crystal & system & theory & remark & result \\
\hline
non-crystalline Ga-Zn oxide of metal composition Ga:Zn = 5:1 & O atom (bonded to 3 Ga; 2.65 Å from the defect) at an O vacancy holding one H (charge +1; as H on metal; the missing O was bonded to 2 Ga and 1 Zn; nearest metals Ga at 2.0 Å, Ga at 2.0 Å, Zn at 2.6 Å, Ga at 3.1 Å and Ga at 3.3 Å) & DFT-r2SCAN & such values missed their lab check; a learned potential made the glass & quadrupole coupling C_Q of ¹⁷O 6.15 MHz; field-gradient asymmetry η 0.07 \\
non-crystalline In-Ga oxide of metal composition In:Ga = 1:5 & O atom (bonded to 1 In and 2 Ga; 2.76 Å from the defect) at an O vacancy (charge 0; the missing O was bonded to 1 In and 2 Ga; nearest metals Ga at 1.4 Å, In at 1.7 Å, Ga at 2.6 Å, Ga at 3.5 Å and Ga at 3.5 Å) & HSE06 on r2SCAN geometries & such values missed their lab check; a learned potential made the glass; includes a lasting rearrangement of the glass & quadrupole coupling C_Q of ¹⁷O 4.76 MHz \\
non-crystalline Ga-Zn oxide of metal composition Ga:Zn = 1:2 & O atom (neighbours Ga at 1.86 Å (which has 4 O), Ga at 1.91 Å (3 O), Zn at 1.99 Å (4 O); 2.02 Å from the defect) at an O vacancy (charge 0; the missing O was bonded to 1 Ga and 3 Zn; nearest metals Ga at 1.4 Å, Zn at 2.0 Å, Zn at 2.4 Å, Zn at 2.5 Å and Ga at 3.4 Å) & LAK on r2SCAN geometries & such values missed their lab check; a learned potential made the glass; includes a lasting rearrangement of the glass & quadrupole coupling C_Q of ¹⁷O 2.92 MHz; field-gradient asymmetry η 0.41 \\
non-crystalline In-Ga oxide of metal composition In:Ga = 1:2 & O atom (bonded to 2 In and 1 Ga; to 1 In and 2 Ga without the defect; 1.91 Å from the defect) at an O vacancy (charge +2; the missing O was bonded to 2 In and 2 Ga; nearest metals In at 2.0 Å, Ga at 2.3 Å, Ga at 2.4 Å, In at 2.5 Å and In at 3.5 Å) & HSE06 on r2SCAN geometries & such values missed their lab check; a learned potential made the glass & quadrupole coupling C_Q of ¹⁷O 5.54 MHz \\
amorphous In-Ga-Zn oxide (In:Ga:Zn = 10:1:1) & O atom (bonded to 2 In and 1 Ga at 2.07 to 2.28 Å), defect-free, quenched sample 7 & HSE06 on r2SCAN geometries & such values missed their lab check; a learned potential made the glass & quadrupole coupling C_Q of ¹⁷O -4.35 MHz \\
non-crystalline In-Ga oxide of metal composition In:Ga = 1:1 & O atom (bonded to 2 In and 1 Ga; 3.56 Å from the defect) at an O vacancy (charge +2; the missing O was bonded to 4 In; nearest metals In at 2.1 Å, In at 2.2 Å, In at 2.2 Å, In at 2.2 Å and Ga at 3.4 Å) & DFT-r2SCAN & such values missed their lab check; a learned potential made the glass & quadrupole coupling C_Q of ¹⁷O 6.22 MHz; field-gradient asymmetry η 0.79 \\
non-crystalline Ga-Zn oxide of metal composition Ga:Zn = 1:5 & O atom (bonded to 4 Zn at 1.98 to 2.05 Å), defect-free, quenched sample 3 & DFT-r2SCAN & such values missed their lab check; a learned potential made the glass & quadrupole coupling C_Q of ¹⁷O -1.74 MHz; field-gradient asymmetry η 0.42 \\
non-crystalline In-Zn oxide of metal composition In:Zn = 1:2 & O atom (bonded to 1 In and 3 Zn; 3.68 Å from the defect) at interstitial H (charge -1; as a hydroxyl; nearest metals Zn at 2.2 Å, Zn at 2.4 Å, Zn at 2.5 Å, In at 2.7 Å and In at 2.7 Å) & HSE06 on r2SCAN geometries & such values missed their lab check; a learned potential made the glass; metals trap two of the electrons, and in HSE06 such forms are almost never as stable as charge +1; includes a lasting rearrangement of the glass & quadrupole coupling C_Q of ¹⁷O -3.67 MHz \\
non-crystalline Ga-Zn oxide of metal composition Ga:Zn = 1:1 & O atom (bonded to 1 Ga and 3 Zn at 1.88 to 2.19 Å), defect-free, quenched sample 4 & DFT-r2SCAN & such values missed their lab check; a learned potential made the glass & quadrupole coupling C_Q of ¹⁷O -3.26 MHz; field-gradient asymmetry η 0.49 \\
non-crystalline Ga-Zn oxide of metal composition Ga:Zn = 2:1 & O atom (bonded to 2 Ga and 1 Zn; 3.58 Å from the defect) at an O vacancy (charge +2; the missing O was bonded to 2 Ga and 1 Zn; nearest metals Ga at 1.8 Å, Zn at 2.3 Å, Ga at 2.4 Å, Ga at 3.1 Å and Ga at 3.1 Å) & DFT-r2SCAN & such values missed their lab check; a learned potential made the glass & quadrupole coupling C_Q of ¹⁷O 5.66 MHz; field-gradient asymmetry η 0.11 \\
non-crystalline In-Zn oxide of metal composition In:Zn = 2:1 & O atom (bonded to 3 In and 1 Zn; 3.07 Å from the defect) at interstitial H (charge -1; as a hydroxyl; nearest metals Zn at 2.4 Å, In at 2.8 Å, In at 2.9 Å, In at 3.0 Å and In at 3.1 Å) & HSE06 on r2SCAN geometries & such values missed their lab check; a learned potential made the glass; metals trap two of the electrons, and in HSE06 such forms are almost never as stable as charge +1 & quadrupole coupling C_Q of ¹⁷O 2.08 MHz \\
a-In–Ga–Zn–O with cation ratio In:Ga:Zn = 1:2:1 & O atom (bonded to 1 In, 1 Ga and 1 Zn at 1.84 to 2.07 Å), defect-free, quenched sample 6 & HSE06 on r2SCAN geometries & such values missed their lab check; a learned potential made the glass & quadrupole coupling C_Q of ¹⁷O 5.05 MHz \\
amorphous In-Zn oxide (In:Zn = 5:1) & O atom (bonded to 3 In; 2.98 Å from the defect) at an O vacancy (charge +2; the missing O was bonded to 3 In and 1 Zn; nearest metals Zn at 2.1 Å, In at 2.4 Å, In at 2.5 Å, In at 2.6 Å and In at 3.1 Å) & DFT-r2SCAN & such values missed their lab check; a learned potential made the glass & quadrupole coupling C_Q of ¹⁷O 5.55 MHz; field-gradient asymmetry η 0.14 \\
a-In–Ga–Zn–O with cation ratio In:Ga:Zn = 2:1:2 & O atom (bonded to 2 In and 2 Zn at 1.93 to 2.25 Å), defect-free, quenched sample 6 & HSE06 on r2SCAN geometries & such values missed their lab check; a learned potential made the glass & quadrupole coupling C_Q of ¹⁷O 2.15 MHz \\
a-In–Ga–Zn–O with cation ratio In:Ga:Zn = 4:2:3 & O atom (bonded to 1 In, 1 Ga and 1 Zn; 3.18 Å from the defect) at an O vacancy (charge 0; the missing O was bonded to 1 In, 1 Ga and 1 Zn; nearest metals Ga at 1.7 Å, Zn at 1.9 Å, In at 2.4 Å, Zn at 3.0 Å and Zn at 3.5 Å) & HSE06 on r2SCAN geometries & such values missed their lab check; a learned potential made the glass & quadrupole coupling C_Q of ¹⁷O 5.05 MHz \\
a-In–Ga–Zn–O with cation ratio In:Ga:Zn = 1:4:1 & O atom (bonded to 1 In and 3 Zn; 3.38 Å from the defect) at interstitial H (charge -1; as a hydroxyl; nearest metals Ga at 2.5 Å, Zn at 2.5 Å, Ga at 2.5 Å, Ga at 2.5 Å and Ga at 2.7 Å) & HSE06 on r2SCAN geometries & such values missed their lab check; a learned potential made the glass; metals trap two of the electrons, and in HSE06 such forms are almost never as stable as charge +1; includes a lasting rearrangement of the glass & quadrupole coupling C_Q of ¹⁷O 2.11 MHz \\